Formula; Space group; Functional; Remark; v_L (polycrystal) [km/s]; Transverse wave speed c_T in a polycrystalline solid [km/s]; θ_D from elastic constants [K]; measured
CdGaAlSTe2Se; P1; PBEsol; -; 3.481; 1.954; 213.9; -
MgScRuCu; No. 216; MACE-MPA-0 (machine-learned potential); -; 5.230; 2.563; 340.2; -
HfCu₃Se₂S₂; No. 35; PBEsol; -; 3.234; 1.770; 212.5; -
ZnPdP; No. 216; MACE-MPA-0 (machine-learned potential); -; 3.945; 0.908; 121.8; -
NaLiRaSnSe₄; No. 82; PBEsol; -; 3.174; 1.706; 185.8; -
Ga₂B₄N₃P₃; No. 21; r2SCAN; -; 9.306; 5.569; 838.4; -
LiCu₃TiTe₄; No. 215; PET-MAD-S 1.6 (machine-learned potential); -; 3.169; 1.509; 172.5; -
La₂YNi₂; No. 65; PBEsol; -; 3.413; 1.545; 180.4; -
Ti₂IrRh₃Sn₂; No. 21; PBEsol; -; 5.395; 2.751; 369.4; -
Sc₄PS₃; No. 221; PBEsol; -; 7.280; 4.175; 534.2; -
BaSr₂Cu₃O₆; No. 12; PBEsol; -; 5.809; 3.289; 456.6; -
InGaAl3Sb5; Imm2; HSE06; -; 4.443; 2.546; 269.9; -
CdMgZn3STe4; Cm; PBEsol; -; 3.793; 1.941; 212.9; -
rock-salt CdSe; -; PET-OMAD-S (machine-learned potential); -; 3.868; 2.064; 243.8; CdSe (P63mc): longitudinal speed of sound = 3.63 km/s, transverse speed of sound = 1.54 km/s (single crystal, 300 K, piezoelectrically active shear mode), Debye temperature = 180 K
TaPdCu4; F-43m; PET-OMat-S (machine-learned potential); -; 4.902; 2.609; 368.2; -
Hf₃Zr₂TiAu₃Cu₃; No. 35; PBEsol; doubtful: it relaxed to a cell whose proportions differ from the given one's by over 8%; 4.298; 2.247; 288.8; -